First-principles data

self-consistent HSE06 on r2SCAN+rVV10 geometries run on a shorted capacitor of polar (Pca21) Hf0.5Zr0.5O2 (001) between N-ended MoN(0001) electrodes, 8 cation planes thick, ordered alloy, NiAs-type MoN strained to fit the film, abrupt single-domain model, polarization counted from cubic fluorite (remark: not checked against measurements; the electrode is strained by up to 8.1%; an electrode reconstructed; a hybrid is unreliable in the metal) finished: E⊥ in the film (normal to the film plane, negative if opposing P) = 2.3 MV/cm
RPBE on r2SCAN+rVV10 geometries run on capacitor stack at 0 V (film: wurtzite Al₀.₆₇Sc₀.₃₃N (0001), both electrodes: B-terminated ZrB₂ (0001)), ZrB₂ of AlB₂ structure type constrained to the film's in-plane cell, ordered alloy 8 cationic layers thick with minority cations along zigzag chains, one domain, sharp interfaces (remark: not checked against measurements) finished: E⊥ in the film (normal to the film plane, negative if opposing P) = 5.9 MV/cm